Relaxed structures from a DFT study of O on P's site at the Ga core of the Lomer edge dislocation in GaP (F-43m)

They can include metastable forms and reference structures, such as a clean host or a free molecule. Learned potentials proposed many of the starting structures, and made any amorphous part.

The defect in the dipole's cell (Ga280OP279, charge +1), relaxed in r2SCAN:
560
Lattice="19.1433 -19.3605 -1.9294 19.1434 19.3605 1.9258 0 0 15.4207" pbc="T T T"
Ga 19.155 -17.303 -0.001
P 17.357 -15.866 -0.002
P 21.171 -15.918 -0.002
Ga 19.65 -11.767 0
Ga 23.486 -11.795 0.002
Ga 15.904 -11.666 0
Ga 12.145 -11.503 0
P 21.587 -10.384 0
P 25.485 -10.448 -0.001
P 14.075 -10.256 0
P 17.816 -10.332 0
P 10.207 -10.25 0
Ga 8.294 -6.416 0.001
Ga 12.12 -6.416 0.001
Ga 15.877 -6.313 0.001
Ga 19.603 -6.229 0.001
Ga 23.455 -6.207 0.001
Ga 27.382 -6.126 -0.001
Ga 31.32 -6.127 -0.001
P 10.207 -5.161 0.004
P 6.456 -5.027 0.002
P 13.958 -5.027 0.002
P 17.67 -4.851 0.003
P 21.476 -4.83 0.001
P 25.36 -4.772 -0.001
P 33.341 -4.772 -0.001
P 29.351 -4.657 -0.001
Ga 8.992 -1.2 -0.019
Ga 11.422 -1.2 -0.019
Ga 5.228 -0.862 0.028
Ga 15.186 -0.861 0.027
Ga 1.428 -0.729 0.004
Ga 18.986 -0.729 0.002
Ga 22.851 -0.675 -0.001
Ga 35.85 -0.675 -0.002
Ga 26.791 -0.577 -0.002
Ga 31.911 -0.577 -0.002
P 7.329 0.432 0.067
P 13.085 0.432 0.067
P 10.207 3.022 1.763
P 18.781 -18.647 1.926
Ga 17.579 -14.506 1.926
Ga 21.391 -14.55 1.926
P 23.402 -13.201 1.924
P 19.539 -13.138 1.926
P 15.834 -12.991 1.926
Ga 10.207 -8.961 1.928
Ga 14.067 -8.965 1.928
Ga 17.823 -8.995 1.928
Ga 21.6 -8.998 1.928
Ga 25.485 -9.024 1.929
P 8.273 -7.701 1.93
P 12.141 -7.7 1.93
P 15.947 -7.624 1.929
P 19.693 -7.593 1.929
P 23.532 -7.613 1.928
P 27.419 -7.566 1.926
Ga 10.207 -3.876 1.927
Ga 6.577 -3.717 1.927
Ga 13.837 -3.717 1.926
Ga 17.493 -3.504 1.936
Ga 21.299 -3.457 1.928
Ga 25.232 -3.374 1.927
Ga 33.47 -3.375 1.926
Ga 29.351 -3.225 1.926
P 8.45 -2.42 1.923
P 11.964 -2.42 1.924
P 19.3 -2.072 1.931
P 23.155 -2.035 1.928
P 35.546 -2.035 1.926
P 27.157 -1.928 1.926
P 31.544 -1.928 1.926
Ga 7.857 1.869 1.917
Ga 12.557 1.869 1.917
Ga 3.865 2.011 1.929
Ga 16.55 2.011 1.927
Ga 20.403 2.058 1.926
Ga 24.182 2.119 1.926
Ga 34.52 2.119 1.924
Ga 27.702 2.577 1.925
Ga 31 2.577 1.925
P 5.973 3.335 1.926
P 14.441 3.335 1.926
P 18.387 3.442 1.926
P 22.201 3.494 1.926
P 25.76 3.774 1.925
P 32.941 3.775 1.925
P 29.351 4.123 1.925
Ga 8.259 7.43 1.924
Ga 12.156 7.43 1.923
Ga 16.072 7.565 1.931
Ga 19.908 7.593 1.928
Ga 23.653 7.694 1.927
Ga 27.413 7.857 1.926
P 10.207 8.883 1.923
P 14.073 8.913 1.927
P 17.971 8.975 1.928
P 21.742 9.028 1.927
P 25.483 9.104 1.926
Ga 23.681 13.048 1.927
Ga 19.954 13.131 1.929
Ga 16.104 13.153 1.93
P 18.082 14.531 1.929
P 21.888 14.509 1.931
P 4.889 -2.16 1.959
P 15.525 -2.159 1.958
P 7.433 0.532 3.844
P 12.981 0.532 3.843
Ga 10.207 4.454 3.792
P 8.246 5.97 3.842
P 12.168 5.97 3.842
Ga 19.164 -17.3 3.853
P 17.362 -15.867 3.853
P 21.18 -15.918 3.853
Ga 19.654 -11.77 3.853
Ga 23.493 -11.805 3.853
Ga 15.906 -11.668 3.854
Ga 12.145 -11.505 3.854
P 25.495 -10.463 3.853
P 21.594 -10.391 3.853
P 10.207 -10.252 3.854
P 14.076 -10.258 3.854
P 17.819 -10.335 3.854
Ga 8.297 -6.409 3.856
Ga 12.117 -6.409 3.856
Ga 15.871 -6.308 3.855
Ga 19.601 -6.226 3.857
Ga 23.454 -6.209 3.854
Ga 27.382 -6.128 3.853
Ga 31.32 -6.128 3.853
P 10.207 -5.15 3.857
P 6.461 -5.02 3.856
P 13.953 -5.02 3.856
P 17.666 -4.849 3.863
P 21.474 -4.829 3.855
P 25.359 -4.772 3.853
P 33.342 -4.773 3.853
P 29.351 -4.658 3.853
Ga 8.997 -1.178 3.851
Ga 11.417 -1.178 3.852
Ga 5.322 -0.781 3.857
Ga 15.091 -0.781 3.856
Ga 1.459 -0.716 3.856
Ga 18.955 -0.716 3.854
Ga 22.838 -0.671 3.853
Ga 35.863 -0.671 3.852
Ga 26.786 -0.575 3.853
Ga 31.915 -0.575 3.852
P 3.514 0.668 3.857
P 16.9 0.668 3.855
P 20.776 0.713 3.854
P 24.661 0.786 3.854
P 34.04 0.787 3.852
P 28.231 1.296 3.852
P 30.471 1.297 3.852
Ga 6.149 4.721 3.857
Ga 14.266 4.721 3.857
Ga 18.167 4.811 3.855
Ga 21.98 4.854 3.854
Ga 25.661 5.095 3.853
Ga 33.041 5.096 3.852
Ga 29.351 5.369 3.852
P 16.155 6.16 3.853
P 20.019 6.222 3.854
P 23.724 6.369 3.853
P 27.419 6.575 3.853
P 31.283 6.575 3.852
Ga 10.207 10.325 3.854
Ga 14.073 10.337 3.858
Ga 17.958 10.362 3.857
Ga 21.734 10.365 3.855
Ga 25.491 10.395 3.855
P 16.026 11.747 3.857
P 23.611 11.737 3.856
P 12.139 11.795 3.855
P 19.865 11.767 3.857
Ga 18.258 15.904 3.857
Ga 22.065 15.856 3.864
P 20.257 17.288 3.859
P 18.781 -18.648 5.78
Ga 21.391 -14.55 5.779
Ga 17.579 -14.506 5.78
P 23.402 -13.201 5.781
P 19.539 -13.138 5.781
P 15.834 -12.992 5.781
Ga 10.207 -8.962 5.781
Ga 14.066 -8.965 5.781
Ga 17.822 -8.995 5.78
Ga 21.601 -9 5.778
Ga 25.485 -9.024 5.777
P 8.275 -7.7 5.782
P 12.139 -7.7 5.781
P 15.945 -7.623 5.781
P 19.694 -7.596 5.78
P 23.532 -7.614 5.778
P 27.419 -7.566 5.779
Ga 10.207 -3.865 5.782
Ga 6.578 -3.709 5.782
Ga 13.836 -3.709 5.782
Ga 17.468 -3.48 5.781
Ga 21.291 -3.453 5.78
Ga 25.228 -3.373 5.779
Ga 33.474 -3.373 5.779
Ga 29.351 -3.225 5.779
P 8.448 -2.412 5.781
P 11.966 -2.413 5.782
P 4.919 -2.122 5.782
P 15.495 -2.121 5.781
P 19.288 -2.064 5.78
P 23.149 -2.033 5.78
P 35.552 -2.033 5.779
P 27.155 -1.927 5.78
P 31.547 -1.927 5.779
Ga 7.868 1.843 5.782
Ga 12.547 1.843 5.782
Ga 3.883 2.019 5.782
Ga 16.532 2.019 5.781
Ga 20.394 2.06 5.781
Ga 24.178 2.119 5.781
Ga 34.523 2.12 5.779
Ga 27.701 2.576 5.78
Ga 31.001 2.577 5.78
P 10.207 3 5.782
P 5.99 3.333 5.782
P 14.424 3.332 5.782
P 18.378 3.442 5.781
P 22.196 3.493 5.781
P 25.759 3.773 5.78
P 32.943 3.774 5.78
P 29.351 4.123 5.78
Ga 8.274 7.409 5.782
Ga 12.14 7.409 5.782
Ga 16.065 7.555 5.781
Ga 19.904 7.59 5.781
Ga 23.651 7.692 5.781
Ga 27.413 7.856 5.78
P 10.207 8.878 5.782
P 14.063 8.898 5.782
P 17.964 8.969 5.781
P 21.739 9.025 5.781
P 25.482 9.102 5.781
Ga 19.957 13.134 5.785
Ga 23.687 13.053 5.781
Ga 16.104 13.151 5.782
P 18.084 14.531 5.783
P 21.892 14.511 5.79
Ga 19.155 -17.303 7.708
P 17.357 -15.866 7.708
P 21.171 -15.919 7.708
Ga 19.65 -11.768 7.706
Ga 23.486 -11.797 7.704
Ga 15.904 -11.667 7.708
Ga 12.145 -11.504 7.708
P 21.588 -10.386 7.706
P 25.485 -10.448 7.707
P 10.207 -10.251 7.708
P 14.075 -10.257 7.707
P 17.816 -10.333 7.707
Ga 8.297 -6.41 7.707
Ga 12.117 -6.41 7.707
Ga 15.871 -6.308 7.707
Ga 19.6 -6.227 7.703
Ga 23.453 -6.207 7.703
Ga 27.381 -6.126 7.705
Ga 31.32 -6.126 7.705
P 10.207 -5.15 7.706
P 6.461 -5.02 7.707
P 13.953 -5.02 7.707
P 17.665 -4.849 7.698
P 21.473 -4.829 7.704
P 25.358 -4.771 7.706
P 33.343 -4.772 7.705
P 29.351 -4.657 7.706
Ga 8.997 -1.178 7.712
Ga 11.417 -1.179 7.713
Ga 5.322 -0.781 7.708
Ga 15.091 -0.781 7.706
Ga 1.459 -0.716 7.709
Ga 18.955 -0.716 7.708
Ga 22.838 -0.671 7.708
Ga 35.863 -0.671 7.706
Ga 26.786 -0.575 7.707
Ga 31.915 -0.575 7.707
P 7.433 0.532 7.72
P 12.98 0.532 7.72
P 3.513 0.667 7.709
P 16.9 0.667 7.707
P 20.776 0.713 7.707
P 24.661 0.786 7.708
P 34.04 0.786 7.706
P 28.231 1.296 7.707
P 30.471 1.296 7.707
Ga 6.149 4.721 7.707
Ga 14.265 4.721 7.706
Ga 18.167 4.81 7.708
Ga 21.98 4.854 7.708
Ga 25.661 5.095 7.707
Ga 33.041 5.095 7.707
Ga 29.351 5.369 7.707
P 8.246 5.97 7.722
P 12.168 5.97 7.721
P 16.155 6.159 7.71
P 20.019 6.222 7.708
P 23.724 6.368 7.708
P 27.419 6.574 7.708
P 31.283 6.575 7.707
Ga 10.207 10.325 7.71
Ga 14.073 10.336 7.706
Ga 17.957 10.36 7.707
Ga 21.736 10.366 7.707
Ga 25.492 10.395 7.707
P 16.026 11.746 7.707
P 23.613 11.738 7.707
P 12.139 11.794 7.709
P 19.864 11.764 7.707
Ga 18.267 15.908 7.708
Ga 22.089 15.88 7.708
P 20.269 17.296 7.708
Ga 10.207 4.454 7.771
P 18.76 -18.652 9.633
Ga 17.571 -14.506 9.635
Ga 21.376 -14.547 9.63
P 23.384 -13.189 9.635
P 19.528 -13.133 9.634
P 15.829 -12.99 9.636
Ga 10.207 -8.961 9.636
Ga 14.066 -8.965 9.635
Ga 17.822 -8.995 9.634
Ga 21.597 -8.996 9.633
Ga 25.478 -9.009 9.629
Ga 29.351 -9.028 9.636
P 8.273 -7.701 9.634
P 12.14 -7.7 9.633
P 15.946 -7.623 9.634
P 19.69 -7.592 9.633
P 23.526 -7.606 9.632
P 27.417 -7.56 9.634
Ga 10.207 -3.876 9.636
Ga 6.577 -3.718 9.637
Ga 13.837 -3.718 9.637
Ga 17.493 -3.505 9.625
Ga 21.3 -3.457 9.633
Ga 25.231 -3.374 9.634
Ga 33.47 -3.375 9.633
Ga 29.351 -3.225 9.634
P 8.45 -2.42 9.639
P 11.964 -2.421 9.64
P 4.889 -2.16 9.606
P 15.525 -2.159 9.605
P 19.3 -2.073 9.63
P 23.155 -2.035 9.633
P 35.546 -2.035 9.632
P 27.157 -1.928 9.634
P 31.544 -1.928 9.634
Ga 7.857 1.869 9.647
Ga 12.558 1.869 9.646
Ga 3.865 2.01 9.636
Ga 16.55 2.011 9.634
Ga 20.403 2.057 9.635
Ga 24.182 2.118 9.636
Ga 34.52 2.119 9.634
Ga 27.702 2.576 9.635
Ga 31 2.576 9.635
P 5.973 3.335 9.638
P 14.441 3.335 9.637
P 18.387 3.442 9.636
P 22.201 3.494 9.635
P 25.76 3.774 9.635
P 32.941 3.774 9.634
P 29.351 4.123 9.635
Ga 8.259 7.43 9.64
Ga 12.155 7.43 9.64
Ga 16.072 7.564 9.632
Ga 19.908 7.592 9.633
Ga 23.654 7.693 9.634
Ga 27.413 7.856 9.634
P 10.207 8.883 9.64
P 14.073 8.912 9.636
P 17.97 8.974 9.635
P 21.742 9.027 9.634
P 25.483 9.103 9.634
Ga 19.957 13.133 9.631
Ga 23.687 13.052 9.634
Ga 16.105 13.153 9.632
P 18.085 14.532 9.633
P 21.892 14.511 9.626
P 10.207 3.022 9.801
Ga 5.227 -0.862 11.537
Ga 15.186 -0.861 11.536
P 7.328 0.432 11.497
P 13.085 0.432 11.496
Ga 6.13 4.743 11.536
Ga 14.284 4.743 11.536
Ga 19.118 -17.309 11.564
P 17.334 -15.863 11.564
P 21.107 -15.905 11.563
Ga 19.648 -11.767 11.563
Ga 23.483 -11.791 11.563
Ga 15.903 -11.666 11.564
Ga 12.144 -11.503 11.564
P 21.583 -10.383 11.563
P 25.468 -10.425 11.563
P 14.074 -10.256 11.563
P 17.814 -10.332 11.563
P 10.207 -10.25 11.564
Ga 8.294 -6.416 11.563
Ga 12.12 -6.416 11.562
Ga 15.877 -6.313 11.562
Ga 19.603 -6.229 11.562
Ga 23.454 -6.207 11.562
Ga 27.381 -6.125 11.562
Ga 31.321 -6.125 11.562
P 10.207 -5.161 11.56
P 6.456 -5.027 11.562
P 13.958 -5.027 11.561
P 17.669 -4.851 11.559
P 21.475 -4.829 11.562
P 25.359 -4.771 11.562
P 33.342 -4.771 11.562
P 29.351 -4.656 11.562
Ga 8.992 -1.201 11.582
Ga 11.422 -1.201 11.583
Ga 1.428 -0.73 11.562
Ga 18.986 -0.73 11.56
Ga 22.851 -0.675 11.562
Ga 35.85 -0.675 11.561
Ga 26.791 -0.577 11.562
Ga 31.911 -0.577 11.562
P 3.473 0.651 11.556
P 16.941 0.651 11.554
P 20.797 0.709 11.561
P 24.67 0.785 11.562
P 34.031 0.785 11.561
P 28.232 1.296 11.562
P 30.47 1.297 11.562
Ga 18.182 4.814 11.558
Ga 21.988 4.854 11.562
Ga 25.664 5.095 11.562
Ga 33.037 5.096 11.562
Ga 29.351 5.37 11.562
P 8.212 6.012 11.582
P 12.202 6.012 11.582
P 16.174 6.171 11.563
P 20.03 6.227 11.562
P 23.729 6.371 11.562
P 27.42 6.576 11.563
P 31.282 6.577 11.562
Ga 14.08 10.351 11.558
Ga 17.96 10.364 11.562
Ga 21.736 10.365 11.561
Ga 25.491 10.395 11.561
P 23.612 11.737 11.56
P 12.14 11.8 11.563
P 16.032 11.754 11.561
P 19.867 11.768 11.56
Ga 18.258 15.903 11.561
Ga 22.064 15.855 11.553
P 20.257 17.288 11.558
Ga 10.207 4.57 11.796
P 18.76 -18.651 13.494
Ga 17.57 -14.505 13.492
Ga 21.376 -14.546 13.496
P 23.384 -13.188 13.492
P 19.528 -13.132 13.493
P 15.829 -12.989 13.492
Ga 10.207 -8.962 13.492
Ga 14.067 -8.965 13.492
Ga 17.823 -8.995 13.492
Ga 21.598 -8.996 13.492
Ga 25.478 -9.009 13.496
Ga 29.351 -9.028 13.489
P 8.273 -7.701 13.492
P 12.141 -7.701 13.492
P 15.947 -7.623 13.492
P 19.691 -7.592 13.492
P 23.526 -7.606 13.493
P 27.418 -7.56 13.491
Ga 10.207 -3.896 13.492
Ga 6.563 -3.73 13.492
Ga 13.851 -3.73 13.492
Ga 17.497 -3.508 13.491
Ga 21.303 -3.459 13.492
Ga 25.233 -3.375 13.491
Ga 33.469 -3.375 13.491
Ga 29.351 -3.225 13.491
P 8.444 -2.446 13.492
P 11.97 -2.446 13.492
P 4.884 -2.161 13.493
P 15.53 -2.161 13.492
P 19.305 -2.075 13.491
P 23.158 -2.036 13.491
P 35.543 -2.036 13.49
P 27.158 -1.928 13.491
P 31.543 -1.929 13.49
Ga 7.143 1.539 13.492
Ga 13.27 1.539 13.492
Ga 3.746 1.992 13.493
Ga 16.668 1.992 13.491
Ga 20.44 2.052 13.491
Ga 24.196 2.117 13.491
Ga 34.506 2.118 13.49
Ga 27.705 2.576 13.49
Ga 30.997 2.576 13.49
P 5.814 3.392 13.492
P 14.6 3.392 13.492
P 18.451 3.456 13.492
P 22.224 3.497 13.491
P 25.767 3.776 13.491
P 32.934 3.777 13.49
O 10.208 3.851 13.492
P 29.351 4.125 13.49
Ga 8.231 7.463 13.492
Ga 12.184 7.463 13.492
Ga 16.075 7.569 13.492
Ga 19.91 7.593 13.491
Ga 23.655 7.694 13.49
Ga 27.414 7.857 13.49
P 10.207 8.889 13.492
P 14.089 8.936 13.492
P 17.974 8.977 13.491
P 21.744 9.028 13.49
P 25.483 9.104 13.49
Ga 23.681 13.048 13.489
Ga 19.954 13.131 13.489
Ga 16.104 13.153 13.491
P 18.082 14.531 13.49
P 21.888 14.509 13.487
Ga 10.207 4.571 15.188
P 3.473 0.651 15.43
P 16.941 0.651 15.428
P 20.797 0.709 15.422
P 24.67 0.785 15.42
P 34.031 0.785 15.418
P 28.232 1.296 15.418
P 30.47 1.297 15.418
Ga 6.13 4.744 15.449
Ga 14.285 4.743 15.448
Ga 18.182 4.814 15.425
Ga 21.988 4.855 15.42
Ga 25.664 5.096 15.419
Ga 33.037 5.096 15.418
Ga 29.351 5.37 15.418
P 8.212 6.012 15.403
P 12.202 6.012 15.402
P 16.174 6.172 15.42
P 20.03 6.228 15.421
P 23.729 6.371 15.419
P 27.42 6.577 15.419
P 31.282 6.577 15.418
Ga 14.08 10.351 15.425
Ga 17.96 10.363 15.421
Ga 21.735 10.365 15.419
Ga 25.49 10.395 15.419
P 23.611 11.737 15.419
P 12.14 11.8 15.421
P 16.032 11.754 15.422
P 19.866 11.768 15.419
Ga 18.254 15.901 15.42
Ga 22.06 15.853 15.419
P 20.252 17.286 15.419
